Calculated properties

HSEsol run on monoclinic Ca4Zn3Cu3Al2 in Pm, no. 6 (remark: doubtful) finished: mixing enthalpy with respect to P63/mmc Ca2Zn3Al and P63/mmc Ca2Cu3Al = -1.523 meV atom⁻¹
OFR2 run on Ca4ZnCu5Al2 in Amm2 (remark: doubtful: it includes the strain energy of another functional's geometry) finished: mixing enthalpy with respect to P63/mmc Ca2Zn3Al and P63/mmc Ca2Cu3Al = -3.713 meV atom⁻¹